Computed values

antipolar orthorhombic (Pbca) Hf0.75Zr0.25O2 with uncompensated vacancies on 1.56% of the O sites, stress-free, one quasi-random Hf24Zr8O63 cell
functional: r2SCAN
remark: not checked against measurements
energy relative to the polar Pca21 phase: -14.6 meV per formula unit

GaAs (gallium arsenide), Cu interstitial defect (Cu_i)
functional: DD-RSH-CAM
distance from the Cu atom to its nearest neighbour, As (charge +1): 2.41 Å

hydroxylated (101) surface of α-cristobalite SiO2, initially with 4.9 single silanol groups nm⁻², after adsorbing 4.9 HF nm⁻², cell area 1.63 nm²
functional: r2SCAN+rVV10
mean Bader charge (added H bonded to 1 O): 0.64 e
mean H-O bond length (added H bonded to 1 O): 0.994 Å

pair of neutral Si and Ir atoms in vacuum, head-on impact, CM-frame energies, lowest electronic state obtained
functional: scalar-relativistic Hartree-Fock
remark: not checked against measurements; lacks spin-orbit coupling, which matters here
distance of closest approach (at 1 eV): 1.764 Å
distance of closest approach (at 3 eV): 1.675 Å
distance of closest approach (at 10 eV): 1.503 Å
distance of closest approach (at 30 eV): 1.293 Å
distance of closest approach (at 100 eV): 1.041 Å
distance of closest approach (at 300 eV): 0.806 Å

slab model of the monoclinic Hf0.5Zr0.5O2 (010) surface (P21/c, free-standing, 6 cation layers), Hf and Zr ordered on alternate planes, bare slab biaxially strained by -3%
functional: r2SCAN+rVV10
remark: not checked against measurements
effective coordination number in cation layer 1 (counted from the face with the higher vacuum level): 5.2
effective coordination number in cation layer 2 (counted from the face with the higher vacuum level): 6.4
effective coordination number in cation layer 3 (counted from the face with the higher vacuum level): 6.6
effective coordination number in cation layer 4 (counted from the face with the higher vacuum level): 6.6
effective coordination number in cation layer 5 (counted from the face with the higher vacuum level): 6.4
effective coordination number in cation layer 6 (counted from the face with the higher vacuum level): 5.2

niobium film strained to the in-plane lattice constant of bare TaC(100)
functional: PBEsol
remark: the same calculation in r2SCAN+rVV10 missed its lab check on wetting; a stack has a lower form in a 2×2 cell; a layer relaxed to another structure in this method
energy per atom to add monolayer 2 from the unstrained bulk metal: 0.20 eV
energy per atom to add monolayer 3 from the unstrained bulk metal: -0.31 eV

ZnInGaO4 (R3m), Co on In's site, ordered model, neutral
functional: PBEsol
remark: its small supercell probably lowers the symmetry
on-site force constant of Co (softest direction): 21.9 eV/Å²
on-site force constant of Co (intermediate direction): 23.1 eV/Å²
on-site force constant of Co (stiffest direction): 23.3 eV/Å²

gaseous SiI3N(C(CH3)(NCH(CH3)2))(CH(CH3)2), 10 Pa in N2 diluent (100 Pa)
functional: unimolecular rate theory on ωB97M-V//PBE0-D3(BJ)
remark: this method missed its lab check on main-group rates; faster routes may be missing
log10 of an upper bound on the total one-step unimolecular decomposition rate in s⁻¹ (100 °C): -16.1
log10 of an upper bound on the total one-step unimolecular decomposition rate in s⁻¹ (200 °C): -9.2
log10 of an upper bound on the total one-step unimolecular decomposition rate in s⁻¹ (300 °C): -4.6
log10 of an upper bound on the total one-step unimolecular decomposition rate in s⁻¹ (400 °C): -1.4
temperature at which an upper bound on the total one-step unimolecular decomposition rate reaches 0.01 s⁻¹: 380 °C

bare Cu(111), reaction [C8H17S]* + Hf(NMe2)4 → NMe2* + [C8H17S]Hf(NMe2)3 (Hf(NMe2)4 = tetrakis(dimethylamido)hafnium) at a full inhibitor layer of 1-octanethiol (bound by OctSH → C8H17S* + ½ H2; 6.1 per nm²), less one molecule per cell,, 1.48 nm² cell, gas at 10 Pa
functional: transition-state theory on optB88-vdW//r2SCAN+rVV10
remark: not checked against measurements; from a constrained structure, not a true saddle; with estimated vibrations
log10 of the rate constant of the reaction from the adsorbed state in s⁻¹ (250 °C): -48.2

amorphous multicomponent oxide with In, Ga and Zn cations in a mole ratio of 2:1:1, Ga atom (neighbours O at 1.87, 1.89, 1.90 and 1.92 Å; nearest metal In at 3.06 Å; 1.97 Å from the defect) at an O vacancy (charge +1; the missing O was bonded to 1 In, 1 Ga and 1 Zn; nearest metals Zn at 1.7 Å, Ga at 2.0 Å, In at 2.2 Å, Ga at 2.8 Å and Zn at 3.5 Å)
functional: HSE06 on r2SCAN geometries
remark: not checked against measurements; a learned potential made the glass; it may ionize in a larger cell; this method's Ga and In couplings were 30 to 70% too small in two measured radicals; the isotropic part lacks core polarization; this form is never the stable one in HSE06
isotropic ⁶⁹Ga hyperfine coupling: 92.0 MHz
principal ⁶⁹Ga hyperfine value (smallest in size): 82.0 MHz
principal ⁶⁹Ga hyperfine value (middle in size): 84.0 MHz
principal ⁶⁹Ga hyperfine value (largest in size): 109 MHz

layered hexagonal polymorph of Al0.75Sc0.25N (kept unbuckled) with calcium on 18.8% of the metal sites and 6.25% of the nitrogen sites vacant for charge balance, fully relaxed Al27Sc12Ca9N45 supercell, one special quasi-random structure
functional: HSE06 on r2SCAN+rVV10 geometries
remark: not checked against measurements
highest filled level relative to the wurtzite phase's (aligned at the anions): 0.25 eV
lowest empty level relative to the wurtzite phase's (aligned at the anions): -0.15 eV

sinoite (disilicon dinitride oxide), defect pair of a Si vacancy defect and a N vacancy defect (VSi–VN), charge +1, spin 1, about C1 symmetry, nucleus: N with 1 N at 1.40 Å and 2 Si at 1.87 to 1.93 Å, 3.67 Å from the atom with the most spin
functional: HSE06
isotropic ¹⁴N hyperfine coupling a: 9.86 MHz
axial ¹⁴N hyperfine coupling b (A∥ = a + 2b): 10.9 MHz
quadrupole coupling eQVzz/h of ¹⁴N: 4.08 MHz
field-gradient asymmetry η: 0.63
net spin on the atom (in its Voronoi cell): 0.410 electrons
net s spin on the atom (in its PAW sphere): 0.012 electrons

Ca2Cu2Ga (Immm), r2SCAN-relaxed structure, a < b < c
functional: LAK
mean Fermi velocity: 6.78 ×10⁵ m/s

the reaction Al(CH3)2* + MoO2F2* → Al(CH3)2F* + MoO2F* on Mo(110)
functional: harmonic transition-state theory on RPBE//rev-vdW-DF2
remark: a pose with a barely broken bond is lower; only an estimate, as no saddle converged
log10 of the backward rate constant in s⁻¹ (300 °C, per site at unit coverages): 2.1

attack of H3PO4 on Sn(OH)3-OSn(OH)2CH3 (a cluster representing a tin-oxo resist) that breaks the Sn–O bond in water, extra explicit H2O: 3, etchant: 1 mol/L, path: alternative to lowest found, mechanism: metal binds incoming group first
functional: ωB97M-V/SMD//B3LYP-D4
remark: this method missed its lab check; rough, as a constrained structure stands in for a saddle; the metal has fewer neighbors than in many solids, so may react far more easily than its film; the metal may hold too few waters; ωB97M-V's barriers on metals are below measured ones; forms with a further bridge, which can be much lower, were left out
Gibbs energy barrier at 25 °C (largest rise from the reactants or any minimum reached first): 52.2 kJ/mol

the third intermediate in the aqueous cleavage of the Si-N bond of Si(NH2)3-NHCH3 (a cluster model of SiCN) by H3PO4, 3 further explicit waters, etchant at 1 mol/L, associative path; at this point: adduct
functional: B3LYP-D4/C-PCM
Si-N distance (bond to the leaving group): 1.969 Å